Computed values

At the r2SCAN ΔSCF on r2SCAN+rVV10 geometries level, a surface Hf atom (bonded to 3 O and 3 F, and to Cl of the adsorbate; 2.7 Å below the adsorbate-free surface's top heavy atom) beside intact adsorbed TaCl5 on amorphous HfO₂ with 6.7 F atoms/nm² (coverage 0.84 × 10¹⁴ cm⁻²) (remark: its lab check passed, but had no case like this; one small patch, and a learned potential made the glass; the surface is metastable, as it has a lower form; its calibration, in a metal, may not carry over; less sure for a transition metal in a compound) shows a core-level Hf 4f7/2 binding energy (from the vacuum level of the adsorbate-free surface, calibrated to one measured line) of 22.62 eV.